First-principles data

* BaLa6ThAs7O (P4/mmm): r2SCAN+rVV10 ρ_calc 6.40 g cm⁻³, formation energy ΔE_cp relative to the most competing phases 121 meV atom⁻¹, cohesive energy 5.51 eV atom⁻¹, density of states at the Fermi level 0.19 per eV per atom
* Ga38As33 (P31m): r2SCAN+rVV10 ρ_calc 5.34 g cm⁻³, formation energy ΔE_cp relative to the most competing phases 66 meV atom⁻¹, cohesive energy 3.39 eV atom⁻¹, density of states at the Fermi level 0.12 per eV per atom
* PbIn16Se7S16 (C2): hybrid DFT (HSE06) ρ_calc 4.10 g cm⁻³, formation energy ΔE_cp relative to the most competing phases 53 meV atom⁻¹
* Ru3B2 (P6_3/mmc): DFT (r2SCAN) ρ_calc 9.99 g cm⁻³, formation energy ΔE_cp relative to the most competing phases 37 meV atom⁻¹, cohesive energy 6.50 eV atom⁻¹, density of states at the Fermi level 0.45 per eV per atom
* Sc4O3N2 (Cmcm): DFT (r2SCAN) ρ_calc 4.19 g cm⁻³, formation energy ΔE_cp relative to the most competing phases 97 meV atom⁻¹, cohesive energy 6.82 eV atom⁻¹
* BaCuSi (P2_13): DFT (r2SCAN) ρ_calc 5.25 g cm⁻³, formation energy ΔE_cp relative to the most competing phases 21 meV atom⁻¹, cohesive energy 3.89 eV atom⁻¹, density of states at the Fermi level 0.45 per eV per atom
* Ti35N36 (P3m1): DFT (r2SCAN) ρ_calc 5.38 g cm⁻³, formation energy ΔE_cp relative to the most competing phases 35 meV atom⁻¹, cohesive energy 6.63 eV atom⁻¹, density of states at the Fermi level 0.40 per eV per atom
* Re2Au7Al2Si2 (I4/mmm): DFT (r2SCAN) ρ_calc 15.18 g cm⁻³, formation energy ΔE_cp relative to the most competing phases 9 meV atom⁻¹, cohesive energy 4.53 eV atom⁻¹, density of states at the Fermi level 0.20 per eV per atom
* Ac2Ti3O9 (P-3m1): DFT (r2SCAN) ρ_calc 6.82 g cm⁻³, cohesive energy 6.87 eV atom⁻¹
* Rh6GeAs3 (P-6m2): DFT (r2SCAN) ρ_calc 9.31 g cm⁻³, formation energy ΔE_cp relative to the most competing phases 56 meV atom⁻¹, cohesive energy 5.00 eV atom⁻¹, density of states at the Fermi level 0.37 per eV per atom
* La12AlGe8Si3 (Amm2): DFT (r2SCAN) ρ_calc 6.06 g cm⁻³, formation energy ΔE_cp relative to the most competing phases 42 meV atom⁻¹, cohesive energy 4.86 eV atom⁻¹, density of states at the Fermi level 0.47 per eV per atom
* Cu4Te2SeS (I-42m): r2SCAN+rVV10 ρ_calc 6.08 g cm⁻³, formation energy ΔE_cp relative to the most competing phases 11 meV atom⁻¹, cohesive energy 3.56 eV atom⁻¹, density of states at the Fermi level 0.60 per eV per atom